ordered Hf0.5Ti0.5Au (P4mm), -2.25% (001) biaxial strain by hybrid DFT (HSE06) => volume 17.7 Å³/atom
W2CoIr3 (R-3m), with the lattice vectors of Nb2CoIr3 by hybrid DFT (HSE06) => lowest optical phonon at the zone centre (negative if imaginary) -107.0 cm⁻¹
MgGa2Al2 (I4/mmm) by MACE-MPA-0 (machine-learned potential) (remark: without LO-TO splitting) => top optical phonon 269 cm-1
Cs2SnBrCl3I2 (Fmm2), +2% (100) biaxial strain by DFT-PBEsol (remark: without LO-TO splitting) => top optical phonon 271 cm-1
TaTi3CN (Imm2) by DFT-PBEsol (remark: without LO-TO splitting) => top optical phonon 714 cm-1
Cs2CaCl4 (I4/mmm) by r2SCAN+D4 => static permittivity 7.4
YFeO3 (R-3c), on the lattice of LaFeO3 by DFT-PBEsol => net moment 0.63 μB/atom
MgGeF6 (Fm-3m), with the lattice vectors of MgTiF6 by SOGGA => lowest optical phonon at the zone centre (negative if imaginary) 40.04 cm⁻¹, mean electronic relative permittivity 1.927, long-wavelength refractive index (mean over directions) 1.388, birefringence (extraordinary less ordinary index) 0.000
Cu6SnWSe4S4 (Imm2), +0.8% biaxial strain in the (010) plane by DFT-PBEsol => volume 20.7 Å³/atom
BeAgAuGeS4 (I-4) by DFT (r2SCAN) => calculated smallest direct gap 0.780 eV
ZnGa4P4S (R3m) by DFT (LDA) => mean electron mass 0.14 m_e
Ca2HgF6 (Immm) by DFT (r2SCAN) => lowest optical phonon at the zone centre (negative if imaginary) 97.59 cm⁻¹, mean electronic relative permittivity 2.522, long-wavelength refractive index (mean over directions) 1.588
CdZn6Te7 (R3m) by DFT-PBEsol => volume 28.8 Å³/atom
ordered CdSe0.5Te0.5 (P-4m2), ε = -2.25% along [001], all other strain components zero by Stillinger-Weber (force field) => energy relative to the unstrained cell 3.640 meV/atom, uniaxial stress, positive in tension -1.713 GPa
TiBiSe2 (P-6m2) by LDA (VWN) (remark: doubtful) => density of states within about 0.2 eV of the Fermi level 0.787 states/eV per atom
Zn4CuGaAs (P4/mmm) by DFT-PBEsol (remark: without LO-TO splitting) => top optical phonon 182 cm-1
PdAuZn (I4mm), +1.5% (001) biaxial strain by DFT (r2SCAN) => strain normal to the (001) plane -2.923 %
wurtz-kesterite Cu2ZnSiS4, +1.5% (001) biaxial strain by ωB97X => calculated band gap 7.76 eV; vs experimental value: unstrained Cu2ZnSiS4 (orthorhombic, wurtzite-derived, Pmn21): band gap 2.94 eV
ordered In0.2Al0.8Sb (R3m) by LAK => calculated smallest direct gap 1.332 eV
CsRb2TlCl4 (P2/m) by DFT-PBEsol => bulk modulus 17 GPa
Ca4BiTe2Br (I4/mmm), at 2 GPa by hybrid DFT (HSE06) (remark: without LO-TO splitting) => top optical phonon 195 cm-1
LaPt2PdSi2 (P-3m1) by OFR2 => calculated band gap 0.00 eV
Ge3SeTe2 (P3m1) by DFT (r2SCAN) => calculated smallest direct gap 0.845 eV
Pb6Se3TeS2 (C2/m) by hybrid DFT (HSE06) => lowest optical phonon at the zone centre (negative if imaginary) -62.13 cm⁻¹